SrZrO3/BaTiO3 interface grown on NdScO3(001) | a dielectric-dependent hybrid + SOC (remark: this method failed a lab check: barrier for electrons) | conduction-band edge of BaTiO3 above that of SrZrO3: -1.82 eV
SrNbO3(010) (Pnma) covered by Ti2AlN(0001) (P6_3/mmc), coincidence cell 3 | r2SCAN+rVV10 | interfacial work of separation: 2.86 J m⁻² | minimum interfacial distance: 1.97 angstrom | work function of Ti2AlN minus that of SrNbO3: 2.79 eV